{"formula": "β-Si3N4", "case": "(V_N–V_Si) defect complex, charge +1, spin 1, on the N site with 3 Si at a mean 1.73 Å, about C1 symmetry, nucleus: Si with 4 N at 1.71 to 1.74 Å, 3.25 Å from the atom with the most spin, mean of 2 alike", "xc": "PBEsol on HSE06 geometries", "remark": "the isotropic part lacks core polarization", "A_iso(²⁹Si) [MHz]": 11.1, "²⁹Si dipolar hyperfine coupling T (A∥ = a_iso + 2T) [MHz]": -0.63}
{"formula": "diamond cubic Si", "sg": "Fd-3m, no. 227", "case": "Cd_i defect, charge +1, spin 1/2, about Td symmetry, nucleus: Si with 4 Si at 2.35 Å, 9.73 Å from the atom with the most spin, mean of 12 alike", "xc": "DD-PBE0 on HSE06 geometries", "remark": "this charge is never the stable one; probably depends on the cell's size; the isotropic part lacks core polarization", "A_iso(²⁹Si) [MHz]": -3.60, "²⁹Si dipolar hyperfine coupling T (A∥ = a_iso + 2T) [MHz]": -0.29}
{"formula": "β-SiC", "case": "V_C defect, 3C polytype, charge +1, spin 1/2, about Cs symmetry, nucleus: Si with 3 C at 1.86 to 1.90 Å, 3.04 Å from the atom with the most spin", "xc": "DD-PBE0 on HSE06 geometries", "remark": "the isotropic part lacks core polarization", "A_iso(²⁹Si) [MHz]": -105, "²⁹Si dipolar hyperfine coupling T (A∥ = a_iso + 2T) [MHz]": -15.3}
{"formula": "alpha-quartz SiO2", "case": "(Sn_Si–F_i) defect complex, charge 0, spin 1/2, about C1 symmetry, nucleus: Si with 4 O at 1.60 to 1.62 Å, 3.98 Å from the atom with the most spin", "xc": "PBEsol on HSE06 geometries", "remark": "HSE06, which gave the structure, may spread the hole too far; the isotropic part lacks core polarization", "A_iso(²⁹Si) [MHz]": 1.11, "²⁹Si dipolar hyperfine coupling T (A∥ = a_iso + 2T) [MHz]": -0.19}